DFT results

crystal	symmetry	system	functional	result
Al8 Ir1 Rh2	P1, triclinic	neutral rhodium-on-aluminum antisite (site 8 of 8), 33-atom cell	MN15-L	density of states within about 0.4 eV of the Fermi energy 0.333 states/eV per atom
Al2 Au4 Mg1 Sc1	R-3m, rhombohedral	neutral vacant gold site (next to 4 Al, 6 Au, 3 Mg and 1 Sc), 32-atom cell	mTASK	density of states within about 0.4 eV of the Fermi energy 0.358 states/eV per atom
Al1 As1 Ga4 Sb4	R3m, rhombohedral	cadmium at the aluminum position, 1 in 4	PBEsol	density of states within about 0.4 eV of the Fermi energy 0.136 states/eV per atom
Ag1 Si1 Sr1	P63/mmc, hexagonal	-	r2SCAN	density of states within about 0.4 eV of the Fermi energy 0.676 states/eV per atom
Hf1 Si2 Ta2 W1	Fmm2, orthorhombic	aluminum at the silicon position, 1 in 12	HSE12s	density of states within about 0.4 eV of the Fermi energy 0.461 states/eV per atom
Ba1 Nb4 O6	P4/mmm, tetragonal	strontium at the barium position, 1 in 4	LDA	density of states within about 0.4 eV of the Fermi energy 0.283 states/eV per atom
Mn4 Ti1 W1	F-43m, cubic	-	HSE06	density of states within about 0.4 eV of the Fermi energy 0.791 states/eV per atom
Zr5Ga4	P63/mcm	-	HSE06	density of states within about 0.4 eV of the Fermi energy 0.692 states/eV per atom
As1 Sc4 Se3	I4/mmm, tetragonal	antimony at the arsenic position, 1 in 4	PBEsol	density of states within about 0.4 eV of the Fermi energy 0.514 states/eV per atom
S2 Se2 V1 Zr1	P-3m1, trigonal	nitrogen at the sulfur position, 1 in 8	rev-vdW-DF2	density of states within about 0.4 eV of the Fermi energy 0.437 states/eV per atom; spin polarization near E_F 39.18 %; total spin magnetic moment of the cell 3.389 μ_B; largest single-site spin moment (m_max) 0.968 μ_B
LaAuZn2Ge	I4mm	Pt substituting for Au, 1 in 5	optB88-vdW	density of states within about 0.4 eV of the Fermi energy 0.398 states/eV per atom
inverse perovskite La3InN	-	carbon at the nitrogen position, 25% C	r2SCAN+rVV10	density of states within about 0.4 eV of the Fermi energy 0.473 states/eV per atom
Cu15 Ni1	P-6m2, hexagonal	-	PBEsol	density of states within about 0.4 eV of the Fermi energy 0.372 states/eV per atom
Ir2 Ni1	Pnma, orthorhombic	-	HISS	density of states within about 0.4 eV of the Fermi energy 0.800 states/eV per atom
Cu1 O1	P42/mmc, tetragonal	chromium at the copper position, 1 in 16	BLYP	density of states within about 0.4 eV of the Fermi energy 0.570 states/eV per atom; spin polarization near E_F 2.87 %; total spin magnetic moment of the cell 2.609 μ_B; largest single-site spin moment (m_max) 3.116 μ_B
Cu3Au-type VPt3	-	lutetium at the vanadium position, 1 in 8	r2SCAN	density of states within about 0.4 eV of the Fermi energy 0.819 states/eV per atom; spin polarization near E_F 57.15 %; largest single-site spin moment (m_max) 1.806 μ_B